{"compound": "silver zinc diphosphate(100)", "space_group": "#136", "system": "top layer AgO₂, then AgP₂O₂, from the bulk band edges", "method": "HSE06", "ionization potential [eV]": 8.08}
{"compound": "CaFeO₂(110)", "space_group": "#113", "system": "top layer a half-occupied layer of Fe, then O, from the bulk band edges", "method": "r²SCAN+U", "ionization potential [eV]": 5.39}
{"compound": "HgGa4Sb4Te", "space_group": "R3m", "system": "(11-20) surface, ending in HgGa4Sb4Te over HgGa4Sb4Te, from the bulk band edges", "method": "HSE06", "ionization potential [eV]": 4.82}
{"compound": "Sr₂CuAgAs₂(101̄2)", "space_group": "#187", "system": "top layer AgAs, then 2 Sr, from the bulk band edges", "method": "HSE06", "ionization potential [eV]": 3.09}